First-principles data

At the DFT (LDA) level, BFe (space group Pnma, no. 62) (up-up-down-down antiferromagnetic order) (remark: doubtful) shows an energy relative to the parallel start of 77.14 meV per Fe atom.
According to DFT (LDA), Zr2FeAl3 (space group R-3m) (spins up-up-down-down) (remark: doubtful) has an energy relative to the parallel start of 0.916 meV per Fe atom.
According to DFT (r2SCAN), Fe4Ge (space group I4/m, no. 87) (120° spin spiral) (remark: doubtful) has an energy relative to the parallel start of 430.7 meV per Fe atom.
According to DFT (r2SCAN), FeMoP2Sr (space group I-4m2, no. 119) (uud state) (remark: doubtful) has an energy relative to the parallel start of 16.95 meV per Fe atom.
At the mBEEF level, Cu3Fe4O12Y (space group Im-3, no. 204) (up-up-down-down antiferromagnetic order) (remark: doubtful) shows an energy relative to the parallel start of -191.5 meV per Fe atom.
At the hybrid DFT (HSE06) level, Ba2Fe2O5 (space group P4/mmm, no. 123) (90° spin spiral) (remark: doubtful) shows an energy relative to the parallel start of -109.7 meV per Fe atom.
At the DFT (LDA) level, FeTaTe2 (space group P3m1, no. 156) (uud state) (remark: doubtful: it includes the strain energy of another functional's geometry) shows an energy relative to the parallel start of -2.911 meV per Fe atom.
According to DFT-PBEsol, AlB2Fe2 MAB phase (120° spin spiral) (remark: doubtful) has an energy relative to the parallel start of 47.73 meV per Fe atom.
At the hybrid DFT (HSE06) level, D019 Fe3Ga (uud state) (remark: doubtful) shows an energy relative to the parallel start of 350.5 meV per Fe atom.
According to DFT (r2SCAN), FePd2Zn (space group I4/mmm, no. 139) (up-up-down-down antiferromagnetic order) (remark: doubtful) has an energy relative to the parallel start of 72.70 meV per Fe atom.
According to DFT-PBEsol, FePd3B4 (space group Pmm2) (spins 120° spiral) (remark: doubtful) has an energy relative to the parallel start of -2.634 meV per Fe atom.
At the mBEEF level, D019 Fe3Ge (space group P63/mmc) (spins up-up-down-down) (remark: doubtful) shows an energy relative to the parallel start of 91.69 meV per Fe atom.